{"compound": "tetragonal BaYIn2 (1 1 0) surface", "space_group": "P4/mmm", "system": "5.5 Å thick layer", "method": "DFT-LDA", "remark": "doubtful: it includes the strain energy of another functional's geometry", "surface energy [J/m²]": 0.8}
{"compound": "tetragonal NbNi2Al5 (1 0 0) surface", "space_group": "I4/mmm", "system": "5.9 Å thick layer", "method": "HSE06 hybrid DFT", "density of states within about 0.2 eV of the Fermi level [states/eV per atom]": 0.265}
{"compound": "tetragonal ScCu4P2", "space_group": "P42/mnm", "method": "r2SCAN+D3(BJ)-ATM", "density of states within about 0.4 eV of the Fermi level [states/eV per atom]": 0.246}
{"compound": "Hf4AuS8", "space_group": "F-43m", "system": "(001) surface, 10.4 Å film", "method": "HSE06 hybrid DFT", "theoretical band gap [eV]": 0.0}
{"compound": "monoclinic Au5Ga2Ge2 (1 0 0) surface", "space_group": "C2/m", "system": "10.7 Å thick layer", "method": "HSE06 hybrid DFT", "remark": "doubtful", "work function [eV]": 4.5}
{"compound": "mitrofanovite Pt3Te4", "space_group": "R-3m", "system": "point defect Re(Pt) (next to 3 Pt and 3 Te), 1 in every 12 substituted", "method": "r2SCAN meta-GGA", "substitution energy [eV]": 2.4}
{"compound": "tetragonal Cs2GeCl4Br2", "space_group": "I4/mmm", "method": "DFT (PBEsol)", "lowest optical phonon at the zone centre (negative if imaginary) [cm⁻¹]": 42.28, "mean electronic relative permittivity": 3.268, "long-wavelength refractive index (mean over directions)": 1.808}
{"compound": "tetragonal Au4Cu", "space_group": "I4/mmm", "method": "DFT-LDA", "density of states within about 0.2 eV of the Fermi level [states/eV per atom]": 0.268}
{"compound": "monoclinic ordered BeZnS1.6Te0.4", "space_group": "Cm", "system": "point defect Cu(Zn) (site 3 of 5), 1 in every 10 substituted", "method": "DFT (PBEsol)", "remark": "doubtful", "net spin moment of the cell [μB]": 0.151, "largest spin moment on one atom [μB]": 0.020}
{"compound": "tetragonal LaCu2BiO2Te2", "space_group": "P4mm", "system": "neutral point defect Te(Cu), 32-atom cell, chemical potentials of the pure elements", "method": "DFT (PBEsol)", "formation energy [eV]": 2.0}
{"compound": "monoclinic Hg2ZnSeTe2", "space_group": "Cm", "method": "DFT (PBEsol)", "bulk modulus [GPa]": 48}
{"compound": "tetragonal La5Ag4Cu (1 0 1) surface", "space_group": "P4/mmm", "system": "7.2 Å thick layer", "method": "DFT (PBEsol)", "density of states within about 0.2 eV of the Fermi level [states/eV per atom]": 1.306}
{"compound": "Yb5Ag3", "space_group": "Fmmm", "system": "Hf substituting for Yb (9-fold site), 1 in 20", "method": "r2SCAN meta-GGA", "remark": "doubtful: it includes the strain energy of another functional's geometry", "substitution energy [eV]": 1.8}
{"compound": "trigonal TaMo3Se7Te", "space_group": "P3m1", "method": "DFT-LDA", "density of states within about 0.4 eV of the Fermi level [states/eV per atom]": 0.242}
{"compound": "rhombohedral Bi3Se4", "space_group": "R-3m", "system": "point defect S(Se) (6-fold site), 1 in every 16 substituted", "method": "DFT-LDA", "density of states within about 0.4 eV of the Fermi level [states/eV per atom]": 0.392}
{"compound": "rhombohedral TaMo6 (11-20) surface", "space_group": "R-3", "system": "17.6 Å thick layer", "method": "r2SCAN+SOC", "remark": "doubtful: it includes the strain energy of another functional's geometry", "surface energy [J/m²]": 3.3}